Simulation summary

## Si hopping along Si³⁺-Si³⁺-O at a Si(001)/SiO2 interface, model B (entry 3: Si-Si 2.26 Å, Si-O-Si 128°)
PET-MAD (a learned potential) results
formation energy (reference: atom in c-Si): 4.08 eV
migration energy barrier: 0.278 eV

## phosphorus diffusion via Si⁰–Si²⁺–O at the -7.0% strained Si(111)/SiO2 interface (model A, entry 70, d(Si–Si) = 2.31 Å, ∠Si–O–Si = 148°)
PET-MAD (a learned potential) results
formation energy (reference: atom in c-Si): 2.20 eV
reaction energy ΔE for the diffusion step: 1.75 eV